Computed values

bare wurtzite ZnO(10-10), ordered monolayer of the thiol C6HF5S (R-SH → RS* + H*, R = pentafluorophenyl, H* on a surface anion) by BEEF-vdW on rev-vdW-DF2 geometries (remark: this kind of calculation missed its lab check) => packing density with the lowest energy per molecule (out of 2.39, 2.98 and 3.98) 2.98 molecules/nm²
pristine molybdenum (110) surface, one impact of a neutral 50 eV Ar atom, incident angle 75° (0° = normal), undeflected path 1.79 Å from one Mo and 1.24 Å from a second, both in the top layer, sample at 0 K, depths referenced to the topmost host atom, negative outward by r²SCAN molecular dynamics (remark: one trajectory, not a mean) => kinetic energy of the projectile (at 25.9 fs) 49.90 eV, kinetic energy of the projectile (at 30.1 fs) 49.82 eV, kinetic energy of the projectile (at 61.4 fs) 46.84 eV, kinetic energy of the projectile (at 94 fs) 47.83 eV, kinetic energy of the projectile (at 128 fs) 48.81 eV, kinetic energy of the projectile (at 161.9 fs) 48.80 eV
gas-phase dissociation SbH2(OSiMe3)⁺ (in loosely held pieces) → SbH2⁺ + OSiMe3 by ωB97M-V//ωB97X-D3(BJ) (remark: not checked against measurements) => dissociation energy at 0 K 3.71 eV
an adlayer of atomic P on Al/Cu-terminated θ-CuAl2(101), 1.41 nm² cell by rev-vdW-DF2 (remark: not checked against measurements; the surface itself rearranges; at best metastable in rev-vdW-DF2; may be far too high, as forms that rebuild the surface were set aside) => mean formation energy per adsorbate (14.9 per nm², against PH3(g) and H2(g)) -0.39 eV
one N2 molecule on free-standing pristine monolayer InSe by transition-state theory on HSE06-D3(BJ) on r²SCAN+rVV10 geometries (remark: not checked against measurements; bonds of the sheet break open; rough, by a factor of ten or more; no tunnelling) => log10 of the rate of crossing the barrier through the sheet in s⁻¹ (per opening, from the gas at 1 bar, 25 °C) -55.2, log10 of the rate of crossing the barrier through the sheet in s⁻¹ (per opening, from the gas at 1 bar, 400 °C) -21.3
GaN(0001), with OH on three in four of the top Ga atoms and H2O on the rest, surface O atom (bonded to H and Ga, and to Zn of the adsorbate; donating an H bond to O; level with the adsorbate-free surface's top heavy atom; one of 3 alike) beside the adsorbed product of the step O-H* + ZnEt2 → O-ZnEt* + C2H6, coverage 0.95 per nm² by r²SCAN+rVV10 (remark: the slab has an unscreened polarization field; the surface is metastable, as it has a lower form; the product may have lower forms) => bond length O-H 0.98 Å, bond length O-Ga 1.86 Å, bond length O-Zn (to the adsorbate) 2.10 Å, hydrogen-bond length from H to its acceptor (donated to O) 1.92 Å
trigonal ditungsten carbide in No. 162, Mn diffusing by the vacancy mechanism, substitutional on the W site, paired with V_W by r2SCAN => Bader charge of Mn (in the lowest state) 0.84 e, magnetic moment of Mn (in the lowest state) 3.12 μB, relaxation volume (in the lowest state) -5.9 Å³, shortest Mn-C distance (in the lowest state) 2.02 Å
hydroxylated (-111) surface of monoclinic HfO₂ with 2.3 terminal and 2.3 bridging OH groups per nm², N atom (in C16H41HfN4; bonded to H, 2 C and Hf) of reacted Hf(NEt2)4 (turned into C16H41HfN4 (with H from the slab, on O)), θ = 0.57 nm⁻² by r²SCAN+rVV10 (remark: other products may be lower) => bond length N-H 1.02 Å, bond length N-C 1.48 Å, bond length N-Hf 2.56 Å, height above the adsorbate-free surface's top heavy atom 1.5 Å
surface Ni(PF₃)₄ splitting into Ni(PF₃)₃ and PF₃, all adsorbed, on Al/Ni-terminated NiAl(110) precovered with 11.0 H per nm², 1.64 nm² of surface per periodic cell by r²SCAN+rVV10//rev-vdW-DF2 (remark: the same calculation in rev-vdW-DF2 missed its lab check on clean surfaces' barriers) => activation barrier from the adsorbed reactant 1.59 eV, energy of the transition state relative to the gas-phase reactant 0.97 eV, energy of the transition state less that on the clean surface, both relative to the gas -0.04 eV
Nb3 cluster adsorbed on graphene, minimum-energy configuration found, non-reacted with the surface by PBEsol (remark: the same calculation in r2SCAN+rVV10 missed its lab check; the program warned about an electronic state) => binding energy per atom against free atoms (positive if bound) 4.48 eV
S(O)₂(OH)(OOH) + SiH₃(GeH₃) → H₂SO₄ + GeH₂(OH)(SiH₃) (in water), 1 M in pure H2O, no dissociation, no explicit solvent waters by LC-ωPBE-D3(BJ)/SMD//B3LYP-D4 (remark: checked against only a few measurements) => Gibbs energy of reaction at 25 °C -377.6 kJ/mol
aqueous cleavage of the Sn-O bond of Sn(OH)3-OZn(OH)(H2O)2 (a cluster model of an oxide of In, Ga, Zn or Sn, such as IGZO or ITO) by acid hydrolysis with H3O⁺, extra explicit H2O: 3, etchant: 1 mol/L, reaction type: hydrolysis by ωB97M-V/C-PCM//B3LYP-D4 (remark: this method missed its lab check; includes the metal's uptake of water; the metal may hold too few waters; forms with a further bridge, which can be much lower, were left out) => Gibbs energy of the reactant complex relative to the separated reactants (25 °C) -161.1 kJ/mol, Gibbs energy of the transition state relative to the separated reactants (Sn-O breaks and H transfer, 25 °C) -109.3 kJ/mol, Gibbs energy of the product complex relative to the separated reactants (25 °C) -132.9 kJ/mol
a-SrTiO₃, reaction Ti-O + H2 → Ti-H + H-O of one molecule with one Ti-O bond, local environment of one typical 1.99 Å bond: 5 O around the attacked Ti, 2 Ti and 2 Sr around the departing O, with angles of 86°, 97° and 101° to the bond at the latter by PBE0-D3(BJ) on r²SCAN+rVV10 geometries (remark: a learned potential made the glass; reducing the cations instead may be far more favourable) => calculated gap of the cell at Γ (at the transition state) 5.11 eV, calculated gap of the cell at Γ (in the product) 4.84 eV
one H2 molecule on free-standing monolayer 1H-MoS2 with two neighbouring S vacancies in the upper face, dissociated and chemically bound to the sheet by HSE06-D3(BJ) on r²SCAN+rVV10 geometries (remark: one such state, which may not be the lowest) => net spin moment 2 μB, calculated gap between the filled and empty levels at Γ (in a periodic sheet of 79 atoms) 0.96 eV
cubic cobalt aluminide in No. 221, free-standing (111) nanofilm (thickness 0.41 nm), 5 atomic layers, Al-terminated on both sides, T = 300 K, transport along [10-1] by RPBE on rescaled PBEsol geometries (remark: not checked against measurements) => ratio to the bulk's conductivity (at the same constant relaxation time) 1.01
initially bare W(110), after adsorbing 10.6 Br per nm², 0.85 nm² cell by r²SCAN+rVV10 (remark: this method missed its lab check on level shifts) => work function 4.93 eV, change in work function from the unmodified surface 0.00 eV
silanol-terminated SiO₂ (α-cristobalite, (101) face) with 4.9 single ≡Si–OH sites per nm², C atom (in C10H24N3O3W; bonded to 3 H and N) of the adsorbed product of the step O-W(NtBu)2(NMe2)* + O3 → O-W(NtBu)2(NMeCH2-OOOH)* (earlier: W(NtBu)2(NMe2)2 binds at O-H and loses NMe2 as HNMe2), θ = 0.61 nm⁻² by PBEsol ΔSCF on r²SCAN+rVV10 geometries (remark: not checked against measurements; the product may have lower forms) => core-level C 1s binding-energy shift (relative to C bonded to 3 H and N in gaseous W(NtBu)2(NMe2)2) 0.34 eV
amorphous Ga₂O₃, O atom (bonded to 3 Ga; 3.03 Å from the defect) at interstitial H (charge -1; as H on metal; nearest metals Ga at 1.6 Å, Ga at 1.8 Å, Ga at 3.3 Å, Ga at 3.3 Å and Ga at 3.4 Å) by r2SCAN (remark: not checked against measurements; a learned potential made the glass; usually not the lowest form at this charge; without the cell's charged background, about 0.2 eV higher per unit of positive charge; with the core hole its sign may differ) => initial-state O 1s binding-energy shift (relative to its element's mean in the defect-free film) -0.08 eV, initial-state O 1s binding-energy shift (relative to the same atom without the defect) -0.05 eV
Cl-for-O substitution in amorphous Ga-Zn oxide with 5 Ga to every 1 Zn, at an O site with original Ga–O bond lengths of 1.85, 1.85 and 1.89 Å, EF at the CBM, referenced to ½Cl₂ and ½O₂ by r2SCAN (remark: a learned potential made the glass; not checked against measurements; one site in one model; a lower form of another sort isn't counted) => formation energy (charge +1) 3.42 eV
hexagonal silicon in No. 194, substitutional vanadium atom occupying the silicon site at the (0001) stacking fault of type I3 (T2), defect charge of +1 by HSE06 on r²SCAN geometries (remark: not checked against measurements; the cell has little or no gap; the charge may not stay on the guest; the cell has no gap, so the charge may not stay on the guest) => segregation energy (on the site nearest the fault plane, negative if bound) 0.045 eV, segregation energy (on the lowest site near the fault, negative if bound) 0.020 eV
Sb on Ti's site in amorphous Ti35Al15N50, mean over sites by r2SCAN (remark: not checked against measurements; a learned potential made the glass) => substitution energy (against bulk Sb and bulk Ti) 4.63 eV
hydroxylated (111) surface of bixbyite-type In₂O₃ with a bridging OH coverage of 3.4 nm⁻², Si atom (in C3H9Si; bonded to 3 C, and to O of the surface) of reacted SiMe3Cl (split into C3H9Si (on O) and Cl (on In)), θ = 0.56 nm⁻² by PBEsol ΔSCF on r²SCAN+rVV10 geometries (remark: its lab check passed, but had no case like this; other products may be lower) => core-level Si 2p3/2 binding energy (from the vacuum level of the adsorbate-free surface, calibrated to one measured line) 104.27 eV
a-InZnO (In:Zn = 5:1), O atom (of those within 4 Å) whose 1s level changes most at interstitial H (charge -1) by LAK ΔSCF on r²SCAN geometries (remark: not checked against measurements; a learned potential made the glass; without the cell's charged background, about 0.2 eV higher per unit of positive charge; some sites aren't minima in HSE06; some sites include a lasting rearrangement of the glass; most sites probably have a lower form) => core-level O 1s binding-energy shift (relative to its element's mean in the defect-free film, mean over 30 sites) -0.29 eV, core-level O 1s binding-energy shift (relative to its element's mean in the defect-free film, lowest of 30 sites) -1.03 eV, core-level O 1s binding-energy shift (relative to its element's mean in the defect-free film, highest of 30 sites) 0.40 eV, core-level O 1s binding-energy shift (relative to its element's mean in the defect-free film, mean over the 11 sites where it's bonded to 3 In) -0.52 eV, core-level O 1s binding-energy shift (relative to its element's mean in the defect-free film, mean over the 9 sites where it's bonded to 3 In and 1 Zn) -0.13 eV, core-level O 1s binding-energy shift (relative to its element's mean in the defect-free film, mean over the 7 sites where it's bonded to 4 In) -0.13 eV
alpha-Al2O3 in R-3c, Pt on Al's site, charge 0, spin 1/2, about C1 symmetry, nucleus: O with 3 Al at 1.86 to 2.04 Å and 1 Pt at 2.03 Å, 2.03 Å from the atom with the most spin by HSE06 => isotropic ¹⁷O hyperfine coupling a -16.6 MHz, axial ¹⁷O hyperfine coupling b (A∥ = a + 2b) -4.01 MHz, quadrupole coupling eQVzz/h of ¹⁷O -4.37 MHz, field-gradient asymmetry η 0.79, net spin on the atom (in its Voronoi cell) 0.018 electrons, net s spin on the atom (in its PAW sphere) 0.002 electrons
amorphous 10:1:1 indium-gallium-zinc oxide, In atom (bonded to 6 O at 2.07 to 2.39 Å), quenched structure 5, no defects by LAK on r²SCAN geometries (remark: such values missed their lab check, which had only other elements; a learned potential made the glass) => quadrupole coupling C_Q of ¹¹⁵In -129 MHz
ferroelectric o-phase (Pca21) Hf₀.₅Zr₀.₅O₂ (001) layer between two grounded Ru (0001) contacts, 8 cation planes thick, ordered alloy, hcp Ru strained to fit the film, abrupt single-domain model, polarization counted from cubic fluorite, polarized from bottom to top, with one O vacancy in the outermost layer at the top interface, one per 79 Å², neutral cell, planes counted from the interface that the polarization points away from by r²SCAN+rVV10 (remark: not checked against measurements; the electrode is strained by up to 5.9%) => defect-induced band shift relative to the Fermi level in cation plane 1 -0.03 eV, defect-induced band shift relative to the Fermi level in cation plane 2 -0.04 eV, defect-induced band shift relative to the Fermi level in cation plane 3 -0.06 eV, defect-induced band shift relative to the Fermi level in cation plane 4 -0.08 eV, defect-induced band shift relative to the Fermi level in cation plane 5 -0.10 eV, defect-induced band shift relative to the Fermi level in cation plane 6 -0.12 eV
Ge at the coincidence interface of Ru(0001) with β-Si3N4(0001), one solute atom per 1.58 nm², matched at 25:3 surface cells, rotated by 30°, Si3N4 strained by 2.6% and 2.6% by RPBE (remark: the same calculation in r2SCAN missed its lab check; an idealized interface, with no sites tried inside the Si3N4; the fracture surfaces are metastable) => Rice-Wang change in the work of separation per solute atom (negative if embrittling) (solute on the Ru fracture surface) -0.45 eV
hexagonal hafnium diboride in No. 191 by PBEsol on rescaled r²SCAN geometries => formation energy -1.08 eV/atom; vs lab value: formation enthalpy -80 kcal/mol (298 K)
O vacancy near the o-HfO₂(100)/a-SiO₂ interface, 0.3 Å into the orthorhombic HfO2 from interface 1, total charge +2, reaction: H in the O vacancy + H on a nearby anion → the vacancy + H2 by HISS (remark: one path at one site in one model; an end point may not be fully relaxed; the path dips below its end; not checked against measurements) => reaction energy (final less initial state) -0.27 eV
wurtzite AlN with Ca on 16.7% of the cation sites and Hf on 16.7% of the cation sites, (0001) film at +1% biaxial strain, one quasi-random Al32Ca8Hf8N48 cell, uniform polarization reversal through the layered hexagonal structure by r2SCAN (remark: the same calculation in r2SCAN+rVV10 missed its lab check; real films switch at far lower fields) => intrinsic coercive field from the path's steepest slope (forward) 24.5 MV/cm, intrinsic coercive field from the path's steepest slope (backward) 24.8 MV/cm
amorphous In-Ga-Zn oxide (In:Ga:Zn = 2:1:3), In atom (bonded to 5 O; 2.32 Å from the defect) at interstitial H (charge -1; as a hydroxyl; nearest metals In at 2.3 Å, In at 2.5 Å, Zn at 2.5 Å, Zn at 2.6 Å and Zn at 2.7 Å) by r2SCAN (remark: not checked against measurements; a learned potential made the glass; metals trap two of the electrons, and in HSE06 such forms are almost never as stable as charge +1; without the cell's charged background, about 0.2 eV higher per unit of positive charge; with the core hole its sign may differ) => initial-state In 1s binding-energy shift (relative to its element's mean in the defect-free film) 0.32 eV, initial-state In 1s binding-energy shift (relative to the same atom without the defect) 0.10 eV
clean (110)-oriented GaAs surface, surface Ga atom (bonded to 3 As, and to C of the adsorbate; 0.1 Å below the adsorbate-free surface's top heavy atom) beside the adsorbed product of the step AlMe3 → AlMe2* + Me*, θ = 0.74 nm⁻² by HSE06 ΔSCF on r²SCAN+rVV10 geometries (remark: its lab check passed, but had no case like this; its calibration, in a metal, may not carry over; the product may have lower forms) => core-level Ga 2p3/2 binding energy (from the vacuum level of the adsorbate-free surface, calibrated to one measured line) 1121.49 eV